Calculated properties

- RuZn5 (space group P-62m): DFT (r2SCAN) mean atomic volume 13.7 Å^3/atom
- trigonal BiGeSbO$_6$ (space group P312): DFT (r2SCAN) modulus of rigidity (G) 75 GPa, elastic modulus (E) 193 GPa
- Hf3PbN (space group Cmcm): DFT (r2SCAN) calculated VBM–CBM gap 0.00 eV
- orthorhombic KZrVF$_7$ (space group Pnna): r²SCAN+U (remark: the magnetic order is undecided) maximum local moment m$_{max}$ 2.28 μ_B, magnetization 0.25 T, magnetic energy difference ΔE = E$_{other}$ − E$_{FM}$ (lowest-energy other order) 0.0 meV per magnetic atom
- rhombohedral Sr$_2$Pd$_3$In (space group R$\bar{3}$m), (10$\bar{1}$1) slab: DFT (r2SCAN) WF 2.58 eV
- hexagonal CsHoTe$_2$ (space group P6$_3$/mmc): Boltzmann equation in r²SCAN+rVV10 proportion of κ$_L$ due to wave-like phonon tunnelling at 300 K (Boltzmann equation, r2SCAN) 4.00 %, r2SCAN+rVV10 anisotropy ratio (max/min) of the lattice thermal conductivity at 300 K 1.46, vdW-corrected r2SCAN phonon thermal conductivity κ$_{ph}$ in the direction of poorest heat conduction at 300 K 1.56 W/m-K, mode-averaged phonon linewidth normalized by frequency at 300 K in r2SCAN with van der Waals corrections 1.4 %, κ$_l$,avg (300 K, phonon BTE, r2SCAN) 2.04 W/m-K
- weberite strontium pyroantimonate: DFT (r2SCAN) DOS effective mass of electrons m$_{de}$ 0.34 m₀, density of states effective mass of holes m$_{dh}$ 3.48 m₀, closest approach in energy of the next band to the lowest conduction band in the vicinity of the CBM 3.10 eV, m*$_e$ along the lightest axis 0.32 m₀, electron effective mass in the heaviest direction 0.36 m₀, absolute CBM offset between spin channels 0.00 eV
- skutterudite Sn$_3$Ir$_2$Te$_3$ (space group R$\bar{3}$): a photodiode's simulation (drift-diffusion, with HSE06's gap and AMSET on r²SCAN's bands) saturation photocurrent per unit area 14504.5 A/cm²
- monoclinic LaVN$_3$ (space group P2$_1$/c): hybrid DFT (HSE06) calculated direct band gap 1.60 eV
- Y2Ir2Si (space group C2/c): DFT (r2SCAN) mean atomic volume 19.7 Å^3/atom
- orthorhombic NbVCo (space group Amm2): DFT (r2SCAN) heat of formation -0.11 eV atom⁻¹
- hexagonal Y$_6$AlSi$_2$ (space group P$\bar{6}$2m): DFT (r2SCAN) density ρ 4.32 g/cm³, energy relative to competing phases 47 meV/atom, cohesive energy of the solid 4.71 eV atom⁻¹, DOS at E$_F$ 0.53 per eV per atom
- tetragonal LaBiSe (space group P4/nmm): DFT (r2SCAN) density ρ 7.94 g/cm³, energy relative to competing phases -61 meV/atom, cohesive energy of the solid 4.57 eV atom⁻¹, DOS at E$_F$ 0.08 per eV per atom
- langbeinite-type Cs$_2$Mg$_2$W$_3$O$_{12}$, gap: HSE06, wavelength: 450, height: 90: an index that was given by hand (remark: with an index that was given by hand) smallest distance between the centers of two waveguides for 450 nm light 1190 nm, largest principal refractive index at 450 nm 1.80
- orthorhombic ordered Mg$_{0.5}$Zn$_{0.5}$O (space group Pmc2$_1$): DD-r²SCANH with spin-orbit coupling difference between the lowest direct and fundamental band gaps (E$_{dir}$ − E$_g$) in DD-r2SCANH 0.00 eV
- AgMg2GaS4 (space group I-42m): r²SCAN+rVV10 magnetic moment 0.00 μB per atom
- triclinic SbTeSe$_4$ (space group P$\bar{1}$): r²SCAN+rVV10 modulus of rigidity (G) 5 GPa, elastic modulus (E) 14 GPa
- RbNa2CrO4 (space group I-42m): r²SCAN+U modulus of rigidity (G) 21 GPa, elastic modulus (E) 56 GPa
- monoclinic AgCuGa$_2$Te$_2$S$_2$ (space group C2): hybrid DFT (HSE06) calculated VBM–CBM gap 1.39 eV
- tetragonal NaAlTe$_2$ (space group I4/mcm): r²SCAN+rVV10 a-axis lattice thermal conductivity at 300 K (r2SCAN, phonon BTE) 0.53 W/m-K, κ$_{ph}$(300 K) parallel to b from the Peierls–Boltzmann equation at the r²SCAN level 0.53 W/m-K, c-axis phonon thermal conductivity κ$_{ph}$ at T = 300 K (Boltzmann transport equation, r²SCAN meta-GGA) 2.01 W/m-K, phonon mean-free-path at a normalised accumulated thermal conductivity of 0.5 at 300 K (Peierls–Boltzmann equation, r²SCAN) 5.1 nm, directionally averaged lattice thermal conductivity κ$_l$ at 300 K for a monoisotopic composition (Peierls–Boltzmann equation, r2SCAN) 1.03 W/m-K, r2SCAN BTE 4ph share of heat-carrying phonon scattering at T = 300 K 32.0 %
- hexagonal GdZrB$_4$ (space group P6/mmm): DFT (r2SCAN) TDDFT reflectance at 58.4 nm 10.6 %, TDDFT reflectance at 30.4 nm 3.01 %, inverse absorption coefficient α⁻¹ at 58.4 nm from time-dependent density functional theory 12.1 nm, inverse absorption coefficient α⁻¹ at 30.4 nm from time-dependent density functional theory 12.0 nm
- monoclinic Mn$_5$Al (space group C2/m): DFT (r2SCAN) compression modulus 74 GPa
- tetragonal Zr$_3$Ge$_2$ (space group P4/mbm): DFT (r2SCAN) mean atomic volume 19.5 Å^3/atom
- WRh5 (space group P-62m): DFT (r2SCAN) mean atomic volume 13.9 Å^3/atom